DFT results

## Ca2Ir3Si in R-3m, neutral V(Si) center, 24-atom cell
r²SCAN results
mean outward shift of the defect site's first shell of neighbours: 0.110 Å
largest shift of a host atom: 0.191 Å

## SrCuNiP2 in I-4m2, (100) surface, 6.0 Å film
HSEsol results
remark: doubtful
density of states within about 0.2 eV of the Fermi level: 0.397 states/eV per atom

## Cu2NiGeO5 in C2/m
PET-OMat-S (machine-learned potential) results
bulk modulus: 107 GPa

## ScCoH3 (100) in Cmcm, 3.4 Å film
GGA-PBEsol results
distance between the film's outermost nuclei: 2.490 Å
shortest distance between two atoms: 1.571 Å

## Nb5V in C2/m
HISS+SOC results
calculated band gap: 0.00 eV

## Y3ScIn4N8 in Cm, neutral O(i) center, 32-atom cell
GGA-PBEsol results
calculated widest gap near the Fermi level: 1.218 eV
calculated gap between filled and empty levels: 1.218 eV

## BaMgAgGe2 in I-4m2
r²SCAN results
lattice constant a: 4.584 Å
lattice constant c: 11.24 Å

## TaIrO4 (100) in C2/m, 17.8 Å film
HSE results
ionization energy: 7.24 eV